Simulation summary

Hf₂O₇SSi₂ (space group Cm); r²SCAN; volume 12.1 Å³/atom
ordered Ge₀.₇₅Si₀.₂₅ (space group C2/m), +3% uniaxial strain along [001]; MACE-MPA-0 (machine-learned potential); volume 22.8 Å³/atom